HISS+SOC gives a thin film exposing the (110) face of PdPtSc₂ (roughly 9 Å in thickness, outermost Pd sites occupied by Li) a calculated band gap of 0.00 eV. HSE gives orthorhombic CuHf₂N₄Y [Cmcm, orthorhombic] a calculated band gap of 1.15 eV. optB88-vdW gives hexagonal ScTe [P6₃/mmc, hexagonal] an electronic density of states near the Fermi level (within about 0.4 eV) of 0.712 states/eV per atom. HSE12s gives the (001) surface of Zr4NbC4 [I4/m] (4.7 Å film) an electronic density of states near the Fermi level (within about 0.2 eV) of 0.500 states/eV per atom.